Computed values

Formula, Symmetry, Case, experiment, Theory, Remark, Result
(10-11) trigonal MgAs₂O₆ surface, P-31m, -, -, r²SCAN, -, γ_surf 1.05 J/m²
rhombohedral Ti₂FeCo₃GaGe, R3m, neutral Fe-site vacancy, -, r²SCAN, -, M_tot(with vacancy) − M_tot(pristine) 1.3 Bohr magnetons
wurtzite-derived Zn₂PN₃, -, -, -, r²SCANh, -, calculated smallest direct gap 4.76 eV; crystallographic density Dx 5.43 g/cm^3; energy relative to competing phases -208 meV/atom
ilmenite-type ZnSiO₃, -, -, -, G0W0 with the Bethe-Salpeter equation (from r²SCAN), "estimated for the indirect exciton, with the direct one at 6.73 eV", calculated optical energy gap from BSE on top of G0W0 6.52 eV
orthorhombic PbCu₂SiS₄, Ama2, -, "PbCu2SiS4 (α, trigonal): band gap = 1.69 eV, density = 5.0664 g/cm³ (calculated from X-ray cell)", HSE06, -, calculated smallest direct gap 2.35 eV; calculated band gap in the presence of spin-orbit coupling 1.58 eV; crystallographic density Dx 5.00 g/cm^3; energy relative to competing phases 11 meV/atom
(111) monoclinic La₂Ti₃O₉ surface, Cm, -, -, r²SCAN, -, γ_surf 1.15 J/m²
(001) triclinic Tl₄Ca₈FeTiTa₁₀O₃₉ surface, P1, on: anion, -, r²SCAN, -, H adsorption energy at an anion site -1.40 eV
tetragonal SnGeO₄, I4₁md, -, -, r²SCAN, -, crystallographic density Dx 6.60 g/cm^3; energy relative to competing phases 50 meV/atom; atomisation energy per atom 4.88 eV atom⁻¹
hexagonal Nd₃MgAlS₇, P6₃, -, -, r²SCAN, -, modulus of elasticity in shear 34 GPa; Young's modulus 87 GPa
(110) tetragonal Zn₂SnSiP₄ surface, I-4, -, -, r²SCAN, -, γ_surf 0.89 J/m²
hexagonal Co₃Ga, P6₃/mmc, -, -, r²SCAN, -, net spin moment 1.25 μ_B/atom
tetragonal Sn₃Te, P4/mmm, -, -, r²SCAN+rVV10, -, net spin moment 0.00 μ_B/atom
triclinic Sr₁₀PbBi₄HfO₂₄, P-1, -, -, r²SCAN, -, high-frequency dielectric constant ε∞ (r2SCAN) 4.58
triclinic V₆CN, P-1, -, -, PBEsol, -, crystallographic density Dx 6.11 g/cm^3; energy relative to competing phases 65 meV/atom; N(EF) 0.72 per eV per atom
NdGaO3, R-3c, -, -, r²SCAN, -, ΔHf -2.92 eV atom⁻¹
monoclinic Na₅TlCo₂Hf₂V₆O₂₄, C2/c, -, -, r²SCAN, -, crystallographic density Dx 4.85 g/cm^3; energy relative to competing phases 7 meV/atom; atomisation energy per atom 5.66 eV atom⁻¹
orthorhombic Mn₅FeN₂, Cmmm, -, -, r²SCAN, -, maximum magnetic moment on an individual atom 3.17 Bohr magnetons; magnetic polarization J 0.00 T; absolute value of the spin polarization at EF 0.00 %; energy gain of the FM state over the most stable alternative spin configuration -69 meV per magnetic atom
orthorhombic YTeBr, Pnma, -, -, r²SCAN+rVV10, -, ΔHf -1.79 eV atom⁻¹
monoclinic FeSbSe, P2₁/c, -, -, r²SCAN+rVV10, -, modulus of elasticity in shear 97 GPa; Young's modulus 230 GPa
MgAuGa, Pnma, -, -, r²SCAN, -, net spin moment 0.00 μ_B/atom
(001) monoclinic HgZn₂(SeH)Se₂Cl surface, P2₁/m, -, -, "HSE06, as a correction to r²SCAN+rVV10", -, "IP (HSE06, most stable facet) 5.91 eV; electron affinity (EA) from the HSE06 hybrid functional 3.91 eV"
Li9CuIn4F24, R-3, -, -, HSE06+D3, -, mean atomic volume 11.2 Å3/atom
monoclinic HfTiO₄, P2/c, -, -, r²SCAN, -, modulus of elasticity in shear 86 GPa; Young's modulus 225 GPa
wurtzite MgSe, -, -, -, r²SCAN+rVV10, -, mean atomic volume 26.1 Å3/atom